Pd7Hg in Fm-3m by PET-MAD-S 1.6 (machine-learned potential) => arithmetic mean of the Voigt and Reuss shear moduli 42.52 GPa, E_VRH 117.1 GPa, elastic stiffness constant C11 191.3 GPa, elastic stiffness constant C12 142.4 GPa, elastic stiffness constant C44 61.55 GPa, Poisson's ratio (Voigt–Reuss–Hill average) 0.377